r2SCAN+rVV10 gives Se incorporated on the I sublattice ($\mathrm{Se_{I}}$) (next to 2 Ca and 1 Sr) in a sheet of strontium calcium iodide Sr$_{2}$CaI$_{6}$ (1/18 substitution) an ionization energy of 6.63 eV.
WC predicts that the (010) surface of CuInSTe (space group Cc) (8.2 Å film) has an ionization energy of 5.03 eV.
HSE12s gives a sheet of ZrSeHI (space group R3m) (2 layers) (remark: doubtful) an ionization energy of 3.40 eV.
PBEsol predicts that a (001)-oriented surface of huanzalaite (magnesium tungsten oxide) (film thickness 7.4 Å) has an ionization energy of 6.92 eV.